Computed values

## bare Cu(111), ordered monolayer of the thiol C6HF5S (R-SH → RS* + ½ H2, R = pentafluorophenyl), 2.6 molecules per nm², 1 per cell
optB88-vdW on rev-vdW-DF2 geometries results
remark: not checked against measurements; noisy by about 0.05 eV
work function of the uncoated surface: 5.08 eV